First-principles data

compound & space group & system & method & remark & result \\
\hline
the gas-phase dissociative ionization e⁻ + Y(MeCp) → Y⁺ + MeCp + 2 e⁻ & - & - & PBE0-D3(BJ)//ωB97X-D3(BJ) & not checked against measurements; a ground state's spin is unsure & 0 K thermochemical threshold energy 10.14 eV \\
the gas-phase dissociative ionization e⁻ + SbMe2(NCO) → SbMe2⁺ + NCO + 2 e⁻ & - & - & PBE0-D3(BJ)//ωB97X-D3(BJ) & not checked against measurements & 0 K thermochemical threshold energy 11.00 eV \\
c-Si & - & germanium-vacancy complex, charge +1, spin 1/2, about Cs symmetry, nucleus: Si with 4 Si at 2.36 Å, 5.92 Å from the atom with the most spin & r²SCAN on HSE06 geometries & sensitive to the k-mesh & atomic spin population (Voronoi partitioning) 0.017 electrons \\
polar Pca2₁ phase of HfO2 with 6.25 cat.% Al and compensating vacancies on 1.56% of O sites, the Al filling adjacent cation planes perpendicular to b in turn & - & relaxed lattice, Hf30Al2O63 simulation cell & hybrid DFT (HSE06) & not checked against measurements & lattice parameter a 5.256 Å; lattice parameter b 5.018 Å; cell length c 5.063 Å \\
orthorhombic NiSi & #62 & V_Ni-V_Si divacancy & r²SCAN + transition-state theory with r²SCAN vibrations & this method missed its lab check on diffusion in compounds & base-10 logarithm of the b-axis defect diffusivity in cm²/s at 300 °C -9.8 \\
Co(0001) (clean surface) & - & C atom (in C2H6Si; bonded to 3 H and Si; one of 2 alike) of the adsorbed product of the step SiMe3* → SiMe2* + Me* (earlier: SiMe3(NMe2) dissociates at its bond to NMe2), adsorbate coverage of 1.19 per nm² & PBEsol ΔSCF on r²SCAN+rVV10 geometries & not checked against measurements; the product may have lower forms & C 1s core-level shift vs. C bound to 3 H and Si in gas-phase DMATMS after adding the work function of the adsorbate-free surface -0.82 eV \\
wurtzite AlN & P63mc & Ge on N's site, net spin 0 μB at charge +5 and 1 μB at charge +4 & hybrid DFT (HSE06) & one charge is never the lowest (negative U); an unsure charge correction; the carrier changes its orbital on the way; one vibration describes it poorly; such barriers missed their lab check, and real ones can be far lower & Marcus barrier for electron capture in charge state +5 0.93 eV; Eb,p (classical, CC diagram, q = +4 before capture) 0.05 eV; hole capture barrier from Marcus theory (initial charge state +4) 0.00 eV \\
monoclinic ZrO2 & #14 & osmium-for-zirconium substitution, spin state with total moment 1 μB for defect charge -3 and 0 μB for defect charge -4, metastable form of the defect at charge -3 & HISS & one charge is never the lowest (negative U); such barriers missed their lab check, and real ones can be far lower & classical thermal barrier for electron capture from the 1D configuration-coordinate model, starting charge state -3 0.01 eV; Marcus barrier for electron capture in charge state -3 0.01 eV \\
missing O atom near the interface of amorphous SiO2 with amorphous InGaZnO4, atomistic model 2 & - & site with 2 In and 1 Si neighbors in amorphous SiO2, 0.4 Å away from interface 1, electron chemical potential at the a-InGaZnO4 VBM, with respect to O2 molecules & DFT (r2SCAN) & one site in one model; includes a wider rearrangement of the stack; not checked against measurements & formation energy, charge state +2 2.43 eV; formation energy, charge state +1 3.28 eV; formation energy, charge state 0 3.91 eV \\
silicon-rich hydrogenated amorphous silicon nitride (SiN:H) with 13% H (modelled as Si52N56H16) & - & reaction Si-H + H2O → Si-OH + H2 of one molecule with one Si-H bond, at one 1.49 Å bond picked as typical, with the attacked Si bonded to 1 H, 1 N and 2 Si, and the leaving H to 1 Si & r²SCAN on r²SCAN+rVV10 geometries & the same calculation in r2SCAN+rVV10 missed its lab check on reaction energies; the glass is a bond-switching model & net reaction energy (zero at infinitely separated molecule and glass, byproduct evolved as free gas, exothermic negative) -0.91 eV \\
Sr-Ti co-doped wurtzite GaN with 4.17% Sr and 4.17% Ti on the cation sites & - & fully relaxed, single Ga44Sr2Ti2N48 SQS, single domain & r²SCAN+rVV10 & not checked against measurements & piezoelectric stress constant e33 0.84 C/m2; piezoelectric stress constant e31 -0.40 C/m2; piezoelectric stress constant e15 -0.31 C/m2; substrate-clamped piezoelectric coefficient (e31,f) -0.65 C/m2 \\
Al–F scission step Al(N(CH3)2)F(a) → Al(N(CH3)2)(a) + F(a) on the γ-TiAl(110) slab with Al termination & - & - & harmonic transition-state theory on r²SCAN+rVV10//rev-vdW-DF2 & the same calculation in rev-vdW-DF2 missed its lab check on barriers; the slab's lower magnetic state isn't used & 200 °C forward rate constant, log10(k/s⁻¹) 1.2; 300 °C forward rate constant, log10(k/s⁻¹) 3.2; 400 °C forward rate constant, log10(k/s⁻¹) 4.5; log10 of the reverse reaction rate per site in s⁻¹ at unit coverages and 300 °C 11.1 \\
porous organosilicate glass (SiCOH) with two methyl groups to three Si (modelled as Si27C18O45H54) & - & one Cl2 molecule, at one cell's bottleneck, centred 2.44 Å from the nearest atom of the undisturbed glass, closest contact Cl to H 2.81 Å & transition-state theory on r²SCAN+rVV10 & not checked against measurements; the glass is a bond-switching model; may hold only below about 10^4 Pa; for the intact gas, which may also react with the glass; uncertain by an order of magnitude or more; a real film may be far more permeable & log10 P at 25 °C for that cell (dilute-gas permeability P in mol/(m·s·Pa)) -11.5 \\
Al-terminated θ-CuAl2(001) with one Cu atom 1.0 Å below the surface replaced by Hf & - & - & BEEF-vdW on rescaled rev-vdW-DF2 geometries & the same calculation in rev-vdW-DF2 missed its lab check on pure metals; a whole plane shifted sideways, so it may depend on the slab's size; reference state: a host atom moved far off its site; reference state: metastable, as a structure with a displaced host atom lies lower & segregation energy E_seg with respect to the same type of site at a depth of 3.5 Å (negative if this site is favoured) -0.72 eV \\
Ir(111) (clean surface) & - & adsorbed product of the step BCl3 → BCl2* + Cl*, adsorbate coverage of 0.98 per nm² & r²SCAN on r²SCAN+rVV10 geometries & the product may have lower forms & adsorbate-modified work function 5.48 eV \\
surface dissociation step C2H2(ad) → 2 CH(ad) on platinum(111) & - & - & harmonic transition-state theory on r²SCAN+rVV10//rev-vdW-DF2 & the same calculation in rev-vdW-DF2 missed its lab check on barriers; no saddle, as the path falls straight to the products & 200 °C forward rate constant, log10(k/s⁻¹) 3.8; 300 °C forward rate constant, log10(k/s⁻¹) 5.3; 400 °C forward rate constant, log10(k/s⁻¹) 6.5; log10 of the reverse reaction rate per site in s⁻¹ at unit coverages and 300 °C -1.8; reactive sticking coefficient at 300 °C (log10) 0.0 \\
PSG with a 1:8 P:Si atomic ratio (modeled as Si32P4O74) & - & reaction P-O + NH3 → P-NH2 + H-O of one molecule with one P-O bond, local geometry of one site selected for a low transition state: P–O 1.58 Å, P–O–P 132°, 4 O nearest neighbours at the attacked P, 2 P at the leaving O & PBE0-D3(BJ) on r²SCAN+rVV10 geometries & barely checked against measurements; the glass is a bond-switching model; probably about 0.2 eV too low, to judge by coupled cluster on molecules & transition state energy ETS (referenced to the free gas and pristine glass) 1.38 eV \\
alpha-quartz SiO2 & - & pair made of a nitrogen-for-oxygen substitution and a boron-for-silicon substitution, charge -1, spin 1/2, about C1 symmetry, nucleus: Si with 4 O at 1.58 to 1.63 Å, 3.71 Å from the atom with the most spin & r²SCAN on HSE06 geometries & - & atomic spin population (Voronoi partitioning) 0.002 electrons \\
Be-substituted wurtzite ZnO (8.33% cation-site substitution) & - & (0001) film, in-plane biaxial strain -3%, a single quasi-random Zn44Be4O48 configuration & r²SCAN+rVV10 & not checked against measurements & thickness coupling coefficient kt² 3.6 % \\
a-Si3N4 with an areal density of 4.3 per nm² for NH2 and 4.3 per nm² for NH & - & tricarbonyl(1,3-cyclohexadiene)ruthenium adsorbed on a full inhibitor layer of acetylacetone (enol) (bound by Hacac + NH2* → C5H7O2* + NH3; 3.4 per nm²), less one molecule per cell,, surface cell area 1.16 nm², p = 10 Pa & transition-state theory on ωB97M-V//r²SCAN+rVV10 & not checked against measurements; one patch of a glass that a learned potential made; the slab has a lower form; with estimated vibrations & lg θeq for molecular adsorption at 250 °C, with no reactions considered -6.7 \\
zircon-type HfSiO4 & - & vacant silicon site, charge -2, spin 1, about C2 symmetry, nucleus: Si with 4 O at 1.62 to 1.63 Å, 3.73 Å from the atom with the most spin, mean of 2 alike & r²SCAN on HSE06 geometries & this charge is never the stable one; the isotropic part lacks core polarization & ²⁹Si isotropic hyperfine coupling constant -13.6 MHz; A_dip(²⁹Si) (A∥ = A_iso + 2A_dip) -1.48 MHz \\
orthorhombic TiSi2 & #63 & randomly distributed substitutional Si on Ti sites, 6.1 defects per 100 lattice sites, i.e. 18% of the Ti sublattice & DFT-PBEsol & many defects may have changed form on relaxing & root-mean-square displacement of atoms from their ideal lattice positions 0.32 Å; largest principal strain against the perfect crystal at equal volume (in any cell, uncertain by up to 2 points) 1.3 % \\
monoclinic HfO2 & #14 & pair made of a vacant oxygen site and a magnesium-for-hafnium substitution, lowest-energy structure taken separately for each charge & DFT (r2SCAN) & not checked against measurements & lowest eigenvalue of the elastic dipole tensor in charge state 0 (positive for lattice expansion) -6.2 eV; median of the three elastic dipole tensor eigenvalues for the defect with charge 0 (positive when the crystal tends to expand) -2.6 eV; largest eigenvalue of the defect force-dipole tensor at charge 0 (positive when the defect expands the lattice) 1.5 eV \\
Hf(OMe)4 adsorbed on bare TiN(100) & - & molecular adsorbate, areal density 0.86 nm⁻² & r²SCAN+rVV10 & this method missed its lab check; counts from the monomer, though the vapour can be largely dimers & binding energy to the surface (negative if bound) -3.78 eV \\
silicon dangling bond with two N neighbors and one O neighbor, near the interface between Si(001) and Si2N2O & - & 3.5 Å into the amorphous Si2N2O from interface 1, total charge 0, reaction: Si-H + HF → Si-F + H2 & HSE06 + transition-state theory with a kT/h prefactor & one path at one site in one model; the products have a lower arrangement; not checked against measurements & log10 of the backward rate constant in s⁻¹, including ZPE correction, at 125 °C -10.3; log10 of the backward rate constant in s⁻¹, including ZPE correction, at 400 °C -0.6 \\
Si2H6(a) + Cl(a) → SiH3SiH2(a) + HCl(a) reaction on the Si-terminated (10-11) slab of hexagonal MoSi2 & - & - & RPBE//rev-vdW-DF2 & - & activation energy Ea (reference: reactants adsorbed separately) 1.69 eV \\
gas-phase dissociative ionization e⁻ + Nb(vinyl)Cl4 → Nb(vinyl)Cl3 + Cl⁺ + 2 e⁻ & - & - & ωB97M-V//ωB97X-D3(BJ) & not checked against measurements & 0 K thermochemical threshold energy 15.98 eV \\
sapphire (Al2O3) & - & indium-for-aluminum substitution, charge +1, spin 1/2, about C1 symmetry, nucleus: Al with 6 O at 1.82 to 1.96 Å, 1.95 Å from the atom with the most spin & r²SCAN on HSE06 geometries & the isotropic part lacks core polarization & isotropic ²⁷Al HFCC -9.95 MHz; ²⁷Al anisotropic hyperfine constant b (A∥ = a + 2b) 0.52 MHz \\
self-trapped holes (a peroxide at charge +2) in amorphous Ga2O3 & - & on atoms within a few Å of an O site at the top of the valence band, originally bonded to Ga at 1.78 Å, Ga at 1.92 Å, Ga at 1.94 Å & HISS & a learned potential made the glass; not checked against measurements, and a related check on crystals missed; a single hole may be bound too weakly; one site in one model; a lower form of another sort isn't counted & effective correlation energy U_eff -1.87 eV \\
Pca2_1 HfO2 (100) slab in vacuum (6 cation layers) & - & polar axis c, 1×2 cell, bare, doped with 1 La for Hf and 1 interstitial H per 51 Å² cell, dopants in the middle layers & one-shot HSE06 on r²SCAN+rVV10 orbitals and geometries & not checked against measurements; the doped film is only metastable; the k-mesh can miss a band edge & ionization energy of the surface with the higher vacuum level 8.45 eV; ionization energy (IE) on the side with the lower vacuum energy 8.32 eV; electron affinity χ on the side with the higher vacuum level 2.89 eV; χ (surface with lower E_vac) 2.75 eV; theoretical band gap Eg (counting any surface states) 5.6 eV \\
tetragonal GeO2 & - & magnesium interstitial defect & DD-RSH-CAM & - & minimum Mg–O interatomic distance in charge state +2 1.82 Å \\
amorphous Si2N2O (1.7 NH2/nm², 3.4 OH/nm², 3.4 NH/nm²) & - & HfCl4 adsorbed, lateral cell area: 1.18 nm² & transition-state theory on ωB97M-V//r²SCAN+rVV10 & not checked against measurements; includes a surface proton's move; one patch of a glass that a learned potential made; the slab has a lower form & Arrhenius Ea for molecular desorption at 250 °C 1.80 eV; 150 °C rate constant for desorption as the intact molecule, as log10(k/s⁻¹) -3.6; 250 °C rate constant for desorption as the intact molecule, as log10(k/s⁻¹) 0.5; 350 °C rate constant for desorption as the intact molecule, as log10(k/s⁻¹) 3.3; 450 °C rate constant for desorption as the intact molecule, as log10(k/s⁻¹) 5.3 \\